Task: estimate the r²SCAN+rVV10 result for non-crystalline Si-O-N (N/(N+O) = 0.29) (remark: a learned potential made the glass; the cells have voids).
Answer: vibrational specific heat (harmonic, T = 100 K) 0.227 J/g·K, vibrational specific heat (harmonic, T = 150 K) 0.378 J/g·K, vibrational specific heat (harmonic, T = 200 K) 0.510 J/g·K, vibrational specific heat (harmonic, T = 250 K) 0.623 J/g·K, vibrational specific heat (harmonic, T = 300 K) 0.719 J/g·K and vibrational specific heat (harmonic, T = 400 K) 0.866 J/g·K

Task: estimate the r²SCAN+rVV10 result for non-crystalline SiBO$_{x}$ (Si:B = 78:22) (remark: a learned potential made the glass).
Answer: vibrational specific heat (harmonic, T = 500 K) 1.01 J/g·K and vibrational specific heat (harmonic, T = 600 K) 1.08 J/g·K

Q: What does DFT (r2SCAN) give for a-Co–Cr–Zr (61 at.% Co, 26 at.% Cr and 13 at.% Zr) (remark: a learned potential made the glass)?
A: The vibrational specific heat (harmonic, T = 100 K) is 0.237 J/g·K, the vibrational specific heat (harmonic, T = 150 K) is 0.311 J/g·K, the vibrational specific heat (harmonic, T = 200 K) is 0.348 J/g·K, the vibrational specific heat (harmonic, T = 250 K) is 0.367 J/g·K, the vibrational specific heat (harmonic, T = 300 K) is 0.378 J/g·K and the vibrational specific heat (harmonic, T = 400 K) is 0.390 J/g·K.

Q: What does DFT (r2SCAN) give for non-crystalline Ta–Cu–N (51 at.% Ta, 27 at.% Cu and 22 at.% N) (remark: a learned potential made the glass)?
A: The vibrational specific heat (harmonic, T = 100 K) is 0.125 J/g·K, the vibrational specific heat (harmonic, T = 150 K) is 0.156 J/g·K, the vibrational specific heat (harmonic, T = 200 K) is 0.174 J/g·K, the vibrational specific heat (harmonic, T = 250 K) is 0.187 J/g·K, the vibrational specific heat (harmonic, T = 300 K) is 0.195 J/g·K and the vibrational specific heat (harmonic, T = 400 K) is 0.205 J/g·K.